DFT results

Q: What does r2SCAN+rVV10 give for the reaction [C4H7O2]* + HfCl4 → Cl* + [C4H7O2]HfCl3* at a full inhibitor layer of butanoic acid (bound by nPrCOOH → C4H7O2* + ½ H2; 6.1 per nm²), less one molecule per cell, on pristine Cu(111) (1.48 nm² cell)?
A: The reacting Hf-O distance at the transition state is 2.40 Å, the reacting Hf-Cl distance at the transition state is 3.18 Å and the reacting Cl-Cu distance at the transition state is 2.59 Å.